Simulation summary

Q: What does PBEsol+DMFT give for Fe_Co (next to 8 Co and 4 Ir) in tetragonal Ir3Co5 (I4/mmm, No. 139) (substitution level 1/20)?
A: The largest lasting moment of a d shell in the paramagnet is 2.365 μB and the largest instantaneous moment of a d shell is 2.697 μB.

Q: What does PBEsol+DMFT give for monoclinic V2Se3 (Cm, No. 8)?
A: The largest lasting moment of a d shell in the paramagnet is 1.605 μB and the largest instantaneous moment of a d shell is 2.384 μB.

Task: estimate the PBEsol+DMFT result for tetragonal ordered TiMnRhGa0.5Al0.5 (P-4m2, No. 115).
Answer: largest lasting moment of a d shell in the paramagnet 1.481 μB and largest instantaneous moment of a d shell 2.323 μB

Task: estimate the PBEsol+DMFT result for the (100) surface plane of tetragonal SrMnGe (P4/nmm, No. 129) (d_slab = 7.9 Å).
Answer: largest lasting moment of a d shell in the paramagnet 2.578 μB and largest instantaneous moment of a d shell 2.966 μB

Q: What does PBEsol+DMFT give for neutral v_Fe (next to 4 Fe and 4 Ni) in tetragonal Fe9PtNi2 (P4/mmm, No. 123) (supercell size: 24 atoms)?
A: The largest lasting moment of a d shell in the paramagnet is 2.197 μB and the largest instantaneous moment of a d shell is 2.582 μB.

Q: What does PBEsol+DMFT give for the (001) surface plane of tetragonal VIr2 (I4_1/amd, No. 141) (d_slab = 11.5 Å)?
A: The largest lasting moment of a d shell in the paramagnet is 0.458 μB, the largest instantaneous moment of a d shell is 1.921 μB and the mass enhancement of the quasiparticles is 1.244.

Q: What does PBEsol+DMFT give for orthorhombic RuAl6 (Cmcm, No. 63)?
A: The largest lasting moment of a d shell in the paramagnet is 0.020 μB and the largest instantaneous moment of a d shell is 1.362 μB.

Q: What does PBEsol+DMFT give for the (10-10) surface plane of hexagonal V2ZnN (P6_3/mmc, No. 194) (d_slab = 5.0 Å)?
A: The largest lasting moment of a d shell in the paramagnet is 0.647 μB, the largest instantaneous moment of a d shell is 2.007 μB and the mass enhancement of the quasiparticles is 1.526.

Q: What does PBEsol+DMFT give for the (10-10) surface plane of trigonal Mo2Zn (P-3m1, No. 164) (d_slab = 7.7 Å)?
A: The largest lasting moment of a d shell in the paramagnet is 0.276 μB, the largest instantaneous moment of a d shell is 1.840 μB and the mass enhancement of the quasiparticles is 1.187.

Task: estimate the PBEsol+DMFT result for 1T-niobium diselenide (P-3m1, No. 164).
Answer: largest lasting moment of a d shell in the paramagnet 0.170 μB and largest instantaneous moment of a d shell 1.708 μB

Q: What does PBEsol+DMFT give for neutral O_i in tetragonal Sr2Fe2OS2F2 (I4/mmm, No. 139) (supercell size: 36 atoms)?
A: The largest lasting moment of a d shell in the paramagnet is 3.759 μB and the largest instantaneous moment of a d shell is 3.795 μB.

Task: estimate the PBEsol+DMFT result for Ga_Mn in tetragonal potassium manganese fluoride (I4/mcm, No. 140) (substitution level 1/8).
Answer: largest lasting moment of a d shell in the paramagnet 4.911 μB and largest instantaneous moment of a d shell 4.920 μB

Q: What does PBEsol+DMFT give for Fe_Co (next to 4 Co and 8 Pt) in tetragonal Co5Pt3Pd2 (P4/mmm, No. 123) (doped with 20% iron)?
A: The largest lasting moment of a d shell in the paramagnet is 2.562 μB and the largest instantaneous moment of a d shell is 2.820 μB.

Q: What does PBEsol+DMFT give for monoclinic ordered W0.8Mo0.2GeSi (Cm, No. 8)?
A: The largest lasting moment of a d shell in the paramagnet is 0.027 μB and the largest instantaneous moment of a d shell is 1.685 μB.

Task: estimate the PBEsol+DMFT result for orthorhombic V2TiMoS8 (Pmm2, No. 25).
Answer: largest lasting moment of a d shell in the paramagnet 0.680 μB and largest instantaneous moment of a d shell 1.836 μB

Q: What does PBEsol+DMFT give for neutral Al_Mn in hexagonal MnAu2Al (P6_3/mmc, No. 194) (supercell size: 32 atoms)?
A: The largest lasting moment of a d shell in the paramagnet is 3.924 μB and the largest instantaneous moment of a d shell is 3.999 μB.

Q: What does PBEsol+DMFT give for Mg2RhAl3 (R-3m)?
A: The largest lasting moment of a d shell in the paramagnet is 0.036 μB and the largest instantaneous moment of a d shell is 1.049 μB.

Q: What does PBEsol+DMFT give for an ultrathin sheet of monoclinic MoVSe4 (Pm, No. 6) (1L nanosheet)?
A: The largest lasting moment of a d shell in the paramagnet is 0.458 μB, the largest instantaneous moment of a d shell is 1.851 μB and the mass enhancement of the quasiparticles is 1.364.

Task: estimate the PBEsol+DMFT result for W_V in tetragonal Ti3VC2N2 (P4/mmm, No. 123) (substitution level 1/4).
Answer: largest lasting moment of a d shell in the paramagnet 0.325 μB and largest instantaneous moment of a d shell 1.785 μB

Task: estimate the PBEsol+DMFT result for cubic ordered Nb3Se0.75S0.25 (Fm-3, No. 202).
Answer: largest lasting moment of a d shell in the paramagnet 0.037 μB, largest instantaneous moment of a d shell 1.722 μB and mass enhancement of the quasiparticles 1.088

Task: estimate the PBEsol+DMFT result for monoclinic Mg2RuCoSb2 (C2/c, No. 15).
Answer: largest lasting moment of a d shell in the paramagnet 0.398 μB and largest instantaneous moment of a d shell 1.398 μB

Q: What does PBEsol+DMFT give for cubic MgTi4O8 (F-43m, No. 216)?
A: The largest lasting moment of a d shell in the paramagnet is 0.192 μB, the largest instantaneous moment of a d shell is 1.258 μB and the mass enhancement of the quasiparticles is 1.402.

Task: estimate the PBEsol+DMFT result for LaCoPdSb2 (P4/nmm).
Answer: largest lasting moment of a d shell in the paramagnet 0.140 μB, largest instantaneous moment of a d shell 1.358 μB and mass enhancement of the quasiparticles 1.194

Q: What does PBEsol+DMFT give for rhombohedral chromium(III) chloride?
A: The largest lasting moment of a d shell in the paramagnet is 3.047 μB and the largest instantaneous moment of a d shell is 3.211 μB.